[r2SCAN meta-GGA] Ru3FeSc4 (I4/mmm, no. 139): formation energy per atom = -0.43 eV per atom
[r²SCAN+rVV10] AuMgKSe2 (Cmme, no. 67): formation energy per atom = -1.06 eV per atom
[r2SCAN meta-GGA] Au3Ag4Pt2 (P-1, no. 2): formation energy per atom = -0.04 eV per atom
[r2SCAN meta-GGA] Ba3ScAl2O8 (C2/m): formation energy per atom = -3.16 eV per atom
[r2SCAN meta-GGA] Ni2ZrMgSb2 (I-42d, no. 122): formation energy per atom = -0.69 eV per atom
[r2SCAN meta-GGA] Pd9Fe2V (P4/mmm, no. 123): formation energy per atom = -0.19 eV per atom
[r²SCAN+U] MnO5S (P-1, no. 2): formation energy per atom = -1.52 eV per atom
[r²SCAN+rVV10] ThCeBa2S6 (P2_1/c, no. 14): formation energy per atom = -2.31 eV per atom
[r²SCAN+rVV10] C18H8F16I2N4 (P-1): formation energy per atom = -0.68 eV per atom
[r2SCAN meta-GGA] Ca3TeO6 (R-3, no. 148): formation energy per atom = -2.62 eV per atom
[r2SCAN meta-GGA] ThH2S3O12 (P-1, no. 2): formation energy per atom = -1.85 eV per atom
[r²SCAN+U] PuMn2Sr3O9 (C2/m, no. 12): formation energy per atom = -2.82 eV per atom
[r²SCAN+rVV10] Au2NaCs3As2 (Pm, no. 6): formation energy per atom = -0.56 eV per atom
[r2SCAN meta-GGA] TlAgPd2 (P4/mmm, no. 123): formation energy per atom = -0.20 eV per atom
[r²SCAN+rVV10] La7CoBr12 (R-3): formation energy per atom = -1.87 eV per atom
[r2SCAN meta-GGA] NpU3Rb2O12 (R-3m, no. 166): formation energy per atom = -3.15 eV per atom
[r2SCAN meta-GGA] Zr3MoRh2 (P4/mmm): formation energy per atom = -0.59 eV per atom
[r2SCAN meta-GGA] MgSi (Cmcm): formation energy per atom = -0.01 eV per atom
[r²SCAN+rVV10] YGdRb2Te4 (P-3m1, no. 164): formation energy per atom = -1.64 eV per atom
[r²SCAN+rVV10] AgF2 (Cmce, no. 64): formation energy per atom = -1.34 eV per atom [experiment: AgF2 (Pbca): formation enthalpy -354 kJ/mol (298.15 K)]
[r²SCAN+U] SrCaV2O6 (Pmc21): formation energy per atom = -2.93 eV per atom
[r2SCAN meta-GGA] Sc4Rh2PdSn (R-3m): formation energy per atom = -0.86 eV per atom
[r2SCAN meta-GGA] Ba3CoC3N3 (P6_3/m, no. 176): formation energy per atom = -0.73 eV per atom
[r2SCAN meta-GGA] ZrTi2AuN (P4/mmm): formation energy per atom = -1.12 eV per atom
[r2SCAN meta-GGA] GaInCa (P6_3mc, no. 186): formation energy per atom = -0.58 eV per atom
[r2SCAN meta-GGA] SnGa4Ag3Ca2 (P-4m2, no. 115): formation energy per atom = -0.32 eV per atom
[r²SCAN+rVV10] In2Ba3I8 (C2/m, no. 12): formation energy per atom = -1.49 eV per atom
[r2SCAN meta-GGA] CeLa2Cs2O6 (C2/m, no. 12): formation energy per atom = -3.03 eV per atom
[r2SCAN meta-GGA] GaPtPdSc (F-43m, no. 216): formation energy per atom = -0.98 eV per atom
[r2SCAN meta-GGA] AlGa3Ca (I4mm, no. 107): formation energy per atom = -0.37 eV per atom
[r2SCAN meta-GGA] Ru5Mo2W (Fmm2, no. 42): formation energy per atom = -0.01 eV per atom
[r²SCAN+rVV10] HgTlSbS3 (P2_1/m, no. 11): formation energy per atom = -0.29 eV per atom